Simulation summary

According to PBE, rhombohedral ordered AlP0.25As0.5Sb0.25 (R3m) has an a-axis length of 4.098 angstrom, a lattice constant c of 40.28 angstrom, a density ρ of 3.491 g/cm³ and a mean NN distance of 2.474 angstrom. According to r²SCAN, tetragonal Au4NCl (I-4m2) has an a-axis length of 7.088 angstrom, a lattice constant c of 4.437 angstrom, a density ρ of 12.47 g/cm³ and a mean NN distance of 2.211 angstrom. According to PBEsol, orthorhombic MnFeF4 (Cmmm) has an a-axis length of 6.805 angstrom, a cell length b of 6.869 angstrom, a lattice constant c of 3.174 angstrom, a density ρ of 4.180 g/cm³ and a mean NN distance of 2.044 angstrom. According to PBEsol, monoclinic LaY2LuO6 (Pm) has an a-axis length of 5.808 angstrom, a cell length b of 3.662 angstrom, a lattice constant c of 6.465 angstrom, a density ρ of 7.098 g/cm³, a mean NN distance of 2.247 angstrom and a conventional unit-cell parameter β of 90.71 °. According to r²SCAN, monoclinic TiTa5Ru6 (P2/m) ((010) plane strained biaxially by -2%) has an a-axis length of 5.301 angstrom, a cell length b of 4.452 angstrom, a lattice constant c of 7.792 angstrom, a density ρ of 14.15 g/cm³, a mean NN distance of 2.600 angstrom and a shortest bond length from Ru to its first coordination sphere of 2.531 angstrom. At the r²SCAN level, rhombohedral PtCu6 (R-3m) ((0001) plane strained biaxially by -2%) shows an a-axis length of 2.564 angstrom, a lattice constant c of 44.20 angstrom, a density ρ of 11.41 g/cm³, a mean NN distance of 2.528 angstrom, a shortest bond length from Pt to its first coordination sphere of 2.564 angstrom and a maximum first-shell Pt–neighbour separation r_max of 2.692 angstrom. According to PBE, hexagonal TmNiAs (P63/mmc) has an a-axis length of 4.037 angstrom and a lattice constant c of 15.03 angstrom. At the r²SCAN level, InGaAl2AsSb3 (Pm) (+1% uniaxial strain along [010]) shows an a-axis length of 7.110 angstrom, a cell length b of 4.365 angstrom, a lattice constant c of 7.489 angstrom, a density ρ of 4.850 g/cm³, a mean NN distance of 2.603 angstrom and a shortest bond length from As to its first coordination sphere of 2.508 angstrom. According to PBEsol, monoclinic CdMnTe2 (Cm) (uniaxially strained by +3% along [100]) has an a-axis length of 7.904 angstrom, a cell length b of 4.444 angstrom, a lattice constant c of 7.728 angstrom, a density ρ of 5.531 g/cm³, a mean NN distance of 2.706 angstrom and a shortest bond length from Mn to its first coordination sphere of 2.673 angstrom. According to PBEsol, Ba3SnS4 (Pm-3m) has an a-axis length of 6.229 angstrom, a density ρ of 4.527 g/cm³ and a mean NN distance of 3.115 angstrom. Experiment gives unstrained GaSe (hexagonal, P63/mmc) a density of 5.03 g/cm³. Experiment gives unstrained GaSe (β, hexagonal, P63/mmc) a = 3.742, c = 15.919 Å. According to PBE+D3(BJ), 2H beta-gallium selenide ((0001) plane strained biaxially by +0.8%) has an a-axis length of 3.797 angstrom, a lattice constant c of 15.83 angstrom, a density ρ of 4.997 g/cm³, a mean NN distance of 2.463 angstrom, a shortest bond length from Ga to its first coordination sphere of 2.444 angstrom and a maximum first-shell Ga–neighbour separation r_max of 2.483 angstrom. At the PBE+D3(BJ) level, trigonal ordered Bi2Se0.75S0.25 (P3m1) shows an a-axis length of 4.155 angstrom, a lattice constant c of 23.90 angstrom, a density ρ of 9.018 g/cm³ and a mean NN distance of 3.003 angstrom. At the PBE level, monoclinic Si2CO6 (C2) shows an a-axis length of 7.672 angstrom, a cell length b of 4.881 angstrom, a lattice constant c of 5.142 angstrom, a density ρ of 2.832 g/cm³, a mean NN distance of 1.495 angstrom and a conventional unit-cell parameter β of 91.03 °. According to PBE+D3(BJ), HfTaSe4 (C2/m) (-1% biaxial strain in the (001) plane) has an a-axis length of 13.51 angstrom, a cell length b of 3.524 angstrom, a lattice constant c of 6.210 angstrom, a density ρ of 8.461 g/cm³, a mean NN distance of 2.610 angstrom and a shortest bond length from Hf to its first coordination sphere of 2.641 angstrom. According to PBE+D3(BJ), trigonal ordered WSe1.5Te0.5 (P-3m1) (ordered, space group P-3m1, 20% unlike pairs) has an a-axis length of 3.332 angstrom, a lattice constant c of 26.07 angstrom, a density ρ of 9.700 g/cm³ and a mean NN distance of 2.569 angstrom. According to PBE+U, orthorhombic Nd2Ni2O5 (Pbam) has an a-axis length of 5.758 angstrom, a cell length b of 9.928 angstrom and a lattice constant c of 3.933 angstrom.